Calculated properties

LaYNiCu (110) [F4̄3m], 4.9-Å-thick slab / hybrid DFT (HSE06) / DOS within ~0.2 eV of EF: 0.537 states/eV per atom
NbRh [P2/m], platinum substituting for rhodium (site 2 of 2), 1 of 12 replaced / hybrid DFT (HSE06) / DOS within ~0.4 eV of EF: 0.693 states/eV per atom
Ba₃Ga₂Si₂ [Immm], neutral interstitial argon, 35-atom cell, μi = μi(pure element) / optPBE-vdW (remark: doubtful: it includes the strain energy of another functional's geometry) / formation energy E_f: 2.36 eV
Rh₃Ni₄ (101) [I4/mmm], 7.8-Å-thick slab / r²SCAN+rVV10 / DOS within ~0.2 eV of EF: 1.019 states/eV per atom / electron spin polarization in an energy window around EF: -49.58 % / maximum site-projected spin moment: 1.092 μB
FeCr₂Se₄ (010) [C2/m], 9.0-Å-thick slab / DFT-PBEsol / total magnetic moment per atom: 0.98 μ_B/atom
La₆IrSn₂ (101̄0) [P6̄2m], 22.0-Å-thick slab / DFT (r2SCAN) / surface formation energy: 0.77 J/m2
NbRhSi [Pnma], neutral rhodium-site vacancy, 24-atom cell, μi = μi(pure element) / hybrid DFT (HSE06) (remark: doubtful: it includes the strain energy of another functional's geometry) / formation energy E_f: 3.68 eV
UCuSb₂ (100) [P4/nmm], 4.3-Å-thick slab / DFT (LDA) / DOS within ~0.2 eV of EF: 2.747 states/eV per atom / electron spin polarization in an energy window around EF: 73.93 % / maximum site-projected spin moment: 1.794 μB
ZrOTe [P4/nmm], isolated sheet, 1 layer thick / rVV10 / cleavage energy: 0.44 J/m2
Pb₃TeO₄I₂ [Amm2] / SevenNet-0 (machine-learned potential) / lowest zone-center optical phonon frequency (negative if imaginary): 37.80 cm^-1
BaSrSi3 [Amm2] / DFT (r2SCAN) / mass per unit volume: 3.926 g/cm³ / average nearest-neighbor distance: 2.782 Å / unit-cell parameter a: 4.068 Å / b-axis lattice constant: 4.936 Å / unit-cell parameter c: 26.05 Å / mean interatomic distance between strontium and its 7 nearest neighbouring atoms: 3.371 Å
ZnSe (010) [Pmmn], 12.3-Å-thick slab / hybrid DFT (HSE06) / calculated lowest direct bandgap: 2.630 eV [experiment: bulk ZnSe (zincblende, F-43m): band gap 2.82 eV (direct)]